DFT results

According to optB88-vdW//rev-vdW-DF2, Ru(dmbd)(CO)$_{3}$* → Ru(CO)$_{3}$* + dmbd* on Ru(10$\bar{1}$5) at 5.9 CO per nm² precoverage (1.69 nm² cell, dmbd: 2,3-dimethylbutadiene) (remark: the same calculation in rev-vdW-DF2 missed its lab check on clean surfaces' barriers; the clean surface was searched harder than the layer; no saddle was found on the path) has a ΔE$_{max}$ of the proposed path (covered − clean surface, gas-phase reference) of 0.88 eV.